DFT results

Task: estimate the DFT (PBEsol) result for ScInN2 (scandium indium nitride) (P4/mmm) (remark: doubtful: it includes the strain energy of another functional's geometry).
Answer: enthalpy of mixing ΔH_mix from the Fm-3m end members InN and ScN 75.52 meV per atom